ScZn2Ga [P4/mmm], Ge substituting for Ga, 25% Ge by PBEsol+SOC -> density of states within about 0.4 eV of the Fermi energy 0.464 states/eV per atom
monoclinic Mo1 Se8 Ta1 W2 [Cm, #8], v_W⁰ center (site 1 of 2), 24-atom cell by r²SCAN+D3(BJ) (remark: doubtful: the average over energy may be far from the value at the Fermi level itself, and can even change the other way) -> density of states within about 0.4 eV of the Fermi energy 0.363 states/eV per atom